Simulation summary

Crystal  Space group  System  Theory  Remark  Mean electron effective mass [m_e]
O1-NiO2  P-3m1  +1.6% uniaxial strain along [1-100]  HSE06+D3  doubtful  0.85